Computed values

Cu2ZnCl4 in P-42m, No. 111 / PET-OMat-S (machine-learned potential) (remark: without LO-TO splitting) / top zone-centre optical mode: 265 cm-1
NaSbOCl4 in C2/m, No. 12 / HSE06+D3(BJ) (remark: without LO-TO splitting) / top zone-centre optical mode: 828 cm-1
SrSe (strontium selenide) in P6_3/mmc, No. 194 / DFT-r2SCAN (remark: without LO-TO splitting) / top zone-centre optical mode: 184 cm-1
YPd2Ge2 in I4/mmm, No. 139 / GAM (remark: without LO-TO splitting) / top zone-centre optical mode: 260 cm-1
Rh3Al5 in Fmm2 / DFT-PBEsol (remark: without LO-TO splitting) / top zone-centre optical mode: 427 cm-1
Co2InGe2 in P-3m1, No. 164 / DFT-PBEsol (remark: without LO-TO splitting) / top zone-centre optical mode: 323 cm-1
MgN6 (magnesium azide) in Fddd, No. 70 / DFT-r2SCAN (remark: without LO-TO splitting) / top zone-centre optical mode: 2261 cm-1
NaRb2TlCl6 in R-3, No. 148 / DFT-PBEsol (remark: without LO-TO splitting) / top zone-centre optical mode: 260 cm-1
Cr6AlGe in Pm-3, No. 200, on the lattice of Mo6AlGe / MACE-MPA-0 (machine-learned potential) (remark: without LO-TO splitting) / top zone-centre optical mode: 234 cm-1
Pb2HfO4 in P42/mbc / DFT-PBEsol (remark: without LO-TO splitting) / top zone-centre optical mode: 637 cm-1
TiMoS4 in R3m, No. 160, -0.8% uniaxial strain along [1-100] / rVV10 (remark: without LO-TO splitting) / top zone-centre optical mode: 425 cm-1
ordered KMgP0.5Sb0.5 in P4mm, No. 99 / DFT-PBEsol (remark: without LO-TO splitting) / top zone-centre optical mode: 303 cm-1
SrMg2P2O8 in R-3, No. 148, on the lattice of BaMg2P2O8 / DFT-r2SCAN (remark: without LO-TO splitting) / top zone-centre optical mode: 1161 cm-1
ordered Mg0.4Zn0.6S0.2Se0.8 in R3m, No. 160, +1.6% biaxial strain in the (10-10) plane / PET-OMat-S (machine-learned potential) (remark: without LO-TO splitting) / top zone-centre optical mode: 316 cm-1
InGa5P5Sb in P3m1 / DFT-r2SCAN (remark: without LO-TO splitting) / top zone-centre optical mode: 377 cm-1
AlSn3Cu2 in Fmm2, No. 42, -1.2% uniaxial strain along [010] / DFT-r2SCAN (remark: without LO-TO splitting) / top zone-centre optical mode: 181 cm-1
ordered Ga0.8Al0.2P in I-4m2, No. 119 / PET-OMAD-S (machine-learned potential) (remark: without LO-TO splitting) / top zone-centre optical mode: 449 cm-1
Sr2Mg2Ag2Si3Ge in C2 / DFT-r2SCAN (remark: without LO-TO splitting) / top zone-centre optical mode: 406 cm-1
MgScSi2 in P4/mmm, No. 123 / MACE-MPA-0 (machine-learned potential) (remark: without LO-TO splitting) / top zone-centre optical mode: 283 cm-1
Au2In2BiSb in P-4m2, No. 115, +1% biaxial strain in the (001) plane / PET-OMat-S (machine-learned potential) (remark: without LO-TO splitting) / top zone-centre optical mode: 120 cm-1
NbTiSi4 in Amm2, No. 38 / PET-OMat-S (machine-learned potential) (remark: without LO-TO splitting) / top zone-centre optical mode: 437 cm-1
Pt3Au6ZnHg2 in Cmm2, No. 35, +1% biaxial strain in the (100) plane / DFT-PBEsol (remark: without LO-TO splitting) / top zone-centre optical mode: 165 cm-1
CdPb3S3Se in R3m / DFT-PBEsol (remark: without LO-TO splitting) / top zone-centre optical mode: 235 cm-1
MgCdZn3O5 in R3m / DFT-HSE06 (remark: without LO-TO splitting) / top zone-centre optical mode: 644 cm-1